H transfer to the surface, BH<sub>2</sub>OC(CH<sub>3</sub>)(CHC(CH<sub>3</sub>)(O))* → BHOC(CH<sub>3</sub>)(CHC(CH<sub>3</sub>)(O))* + H*, on Rh(211) was studied in r2SCAN+rVV10//rev-vdW-DF2 (remark: not checked against measurements; a bond is so stretched that an adsorbate may be little more than its pieces; the slab's lower magnetic state isn't used), where its Δ<sub>r</sub>E for separately adsorbed species equals -0.24 eV.
substitutional Mo at the Ni site 0.1 Å below the Ni/Si-terminated NiSi(010) surface (axes b < a < c) was studied in rev-vdW-DF2 (remark: this method missed its lab check on pure metals), where its E<sub>sub</sub> (Mo from Mo(s), Ni to FM Ni(s)) equals 1.39 eV and its E<sub>seg</sub> (vs. equivalent site 5.0 Å deep, negative when this site is preferred) equals -0.31 eV.